## CsKS2 (Imm2)
DFT-r2SCAN results
remark: doubtful: two programs disagree under PBEsol
hole mass (harmonic mean over directions): 2.485 m_e

## BaSSe2 (Cc)
DFT (LDA) results
remark: doubtful: it relaxed to a cell whose proportions differ from the given one's by over 8%
hole mass (harmonic mean over directions): 0.549 m_e

## C4Ge3Ti (P3m1)
rSCAN results
hole mass (harmonic mean over directions): 0.502 m_e

## Al2AsSb (P-4m2)
WC results
hole mass (harmonic mean over directions): 0.190 m_e

## S4SeTeZn6 (Cm)
AK13 results
hole mass (harmonic mean over directions): 0.604 m_e

## TeSeO4 (Pmc21)
HSE06+D3(BJ) results
hole mass (harmonic mean over directions): 2.774 m_e
highest zone-centre vibration of the computed cell: 916.9 cm⁻¹

## Hg3K3Rb3SeTe2 (Imm2)
DFT-r2SCAN results
remark: doubtful
hole mass (harmonic mean over directions): 0.700 m_e

## B2CaSe4 (Cccm)
N12 results
remark: doubtful
hole mass (harmonic mean over directions): 0.526 m_e

## AlFrTe2 (P6_3/mmc)
DFT-r2SCAN results
hole mass (harmonic mean over directions): 0.503 m_e

## Cs3H4KO4 (P1)
DFT-PBEsol results
remark: doubtful
hole mass (harmonic mean over directions): 2.220 m_e

## InGaAl2Sb3As (Cm)
DFT (LDA) results
hole mass (harmonic mean over directions): 0.105 m_e

## Pb4HgS5 (R-3m)
DFT-PBEsol results
hole mass (harmonic mean over directions): 0.334 m_e